Simulation summary

Task: estimate the r²SCAN+rVV10 result for the reaction H* + H* → H2(g) (recombinative desorption) at two bonded surface atoms (Ga-H and N-H) on otherwise clean GaN(10-10) containing one Si in the nearest equivalent top site not bonded to the site (1.32 nm² surface cell) (remark: not checked against measurements).
Answer: energy change of reaction, final state = separated products 1.94 eV, ΔE(ads. products), pre-desorption reaction energy 1.76 eV and product desorption energy 0.18 eV

Q: What does rev-vdW-DF2 on r²SCAN+rVV10 geometries give for the reaction Ge-Se + CH3OH → Ge-OCH3 + H-Se of one molecule with one Ge-Se bond in a-GeSe (at one 2.41 Å bond picked for a low transition state and for a low product, with the attacked Ge bonded to 1 Se and 3 Ge, and the leaving Se to 2 Ge at an angle of 113° to the bond) (remark: the same calculation in r2SCAN+rVV10 missed its lab check on reaction energies; a learned potential made the glass; the attacked bond doesn't fully break)?
A: The overall reaction energy from the free gas molecule and guest-free glass to the product (negative if downhill) is 0.30 eV.

Q: What does HSE06-D3(BJ)//r²SCAN+rVV10 give for the reaction N-H* + N-B(NH2)2* → (N)2B(NH2)* + NH3 (condensation; following N-H* + BCl3 → N-BCl2* + HCl and then N-BCl2* + NH3 → N-BCl(NH2)* + HCl and then N-BCl(NH2)* + NH3 → N-B(NH2)2* + HCl; the grafted B is bonded to one NH of the surface) on β-Si3N4(0001) surface with 6.0 NH2/nm² and 6.0 NH/nm² (1.50 nm² supercell) (remark: not checked against measurements)?
A: The energy of reaction including desorption of the gaseous product is 1.05 eV and the ΔE to the adsorbed products (before desorption) is 1.14 eV.

Task: estimate the r²SCAN+rVV10 result for the etch step (*As)2(*AsCl)InCl → the surface without it + InCl(g) (InCl leaving; once the site has reacted with 1 Cl2) on clean (110) surface of InAs (1.57 nm² surface cell) (remark: not checked against measurements; it's only for a move to another site; other bonds change too).
Answer: reaction energy with the adsorbed products as the final state 1.49 eV

Task: estimate the r²SCAN+rVV10//rev-vdW-DF2 result for the reaction SiN(CH3)2* → N(CH3)2* + Si* on Sc/Si-terminated ScSi(010) (axes c < a < b) (remark: not checked against measurements).
Answer: reaction energy at infinite separation of the adsorbed species -0.54 eV

Task: estimate the rev-vdW-DF2 result for the reaction HCOOH* → HCO* + OH* on Rh(111) precovered with 1.3 hfac per nm² (1.57 nm² cell, hfac: hexafluoroacetylacetonate) (remark: not checked against measurements).
Answer: reaction energy at infinite separation of the adsorbed species -0.11 eV

Q: What does r²SCAN+rVV10 give for the reaction Al-O + HCl → Al-Cl + H-O of one molecule with one Al-O bond in amorphous Al3O3N (at one 1.81 Å bond picked for a low transition state, with the attacked Al bonded to 4 O and 1 N, and the leaving O to 3 Al at angles of 102° and 130° to the bond) (remark: this method missed its lab check on reaction energies; a learned potential made the glass; other bonds change too; the search is unsure in glasses with a metal; the molecule falls apart with no barrier; the attacked bond doesn't fully break)?
A: The overall reaction energy from the free gas molecule and guest-free glass to the product (negative if downhill) is 1.08 eV.

Q: What does r²SCAN+rVV10//rev-vdW-DF2 give for the dissociation of adsorbed Al(C2H5)2(acac) into adsorbed Al(C2H5)2 and adsorbed acac on Al/Ru-terminated RuAl(110) (acac: acetylacetonate) (remark: this method puts whole depositions too far uphill; the slab's lower magnetic state isn't used)?
A: The reaction energy at infinite separation of the adsorbed species is 0.52 eV.

Q: What does PBE0-D3(BJ) on r²SCAN+rVV10 geometries give for the reaction Ta-O + H2S → Ta-SH + H-O of one molecule with one Ta-O bond in a-Ta2O5 (for one 1.84 Å Ta–O bond chosen for its low-energy transition state, attacked Ta coordinated by 6 O, leaving O by 2 Ta, Ta–O–Ta angle 141°) (remark: the same calculation in r2SCAN+rVV10 missed its lab check on reaction energies; a learned potential made the glass; other bonds change too; the search is unsure in glasses with a metal; the attacked bond doesn't fully break)?
A: The overall reaction energy from the free gas molecule and guest-free glass to the product (negative if downhill) is 0.45 eV.

Q: What does optB88-vdW//rev-vdW-DF2 give for the reaction HCl* → Cl* + H* on Ru/Si-terminated CsCl-type RuSi(110) precovered with 8.2 Cl per nm² (surface cell area 0.97 nm²) (remark: not checked against measurements; the surface itself rearranges; the layer rearranges into a higher form than its reference, and a lower one may exist; the layer rearranges into a lower form than its reference; the layer has a lower arrangement that the search missed; the search may have missed a lower arrangement of the layer)?
A: The reaction energy at infinite separation of the adsorbed species is 0.39 eV.

Task: estimate the ωB97M-V//r²SCAN+rVV10 result for the ligand transfer F* + Htfac → tfac* + HF (tfac = trifluoroacetylacetonate), which hands tfac to a top Li atom (originally bonded to 5 F) on LiF(100) (1.18 nm² cell) (remark: not checked against measurements; the ligand ends on another atom).
Answer: net reaction energy including product desorption, relative to the separated reactants 0.81 eV

Q: What does r²SCAN+rVV10//rev-vdW-DF2 give for N2H4(ads) → NH2NH(ads) + H(ads) on Ru(10-15) with 1.2 nm⁻² of preadsorbed 2,3-dimethylbutadiene (1.69 nm² cell, dmbd: 2,3-dimethylbutadiene) (remark: not checked against measurements)?
A: The reaction energy at infinite separation of the adsorbed species is -0.61 eV.

Task: estimate the r²SCAN+rVV10//rev-vdW-DF2 result for the bond-breaking step HCOOH* → HCO* + OH* on Mo(321) with a pre-adsorbed PhEt layer of 1.2 nm⁻² (1.67 nm² cell, PhEt: ethylbenzene) (remark: not checked against measurements).
Answer: reaction energy at infinite separation of the adsorbed species -1.83 eV

Q: What does optB88-vdW//rev-vdW-DF2 give for the H-transfer step from adsorbed CH2CF2 to the Ir(100) surface, CH2CF2* → CHCF2* + H* (remark: not checked against measurements)?
A: The reaction energy at infinite separation of the adsorbed species is -0.12 eV.

Q: What does optB88-vdW//rev-vdW-DF2 give for the reaction ZrBr2* + H* → ZrBr* + HBr* on Al-terminated D023-ZrAl3(110) (remark: this method puts whole depositions too far uphill)?
A: The reaction energy at infinite separation of the adsorbed species is 2.03 eV.

Task: estimate the r²SCAN+rVV10 result for the reaction Ti-O + HF → Ti-F + H-O of one molecule with one Ti-O bond in amorphous SrTiO3 (mean over 3 typical bonds) (remark: this method missed its lab check on reaction energies; a learned potential made the glass; the search is unsure in glasses with a metal; many such bonds gave no path; at some sites the attacked bond doesn't fully break).
Answer: overall reaction energy from the free gas molecule and guest-free glass to the product (negative if downhill) -1.07 eV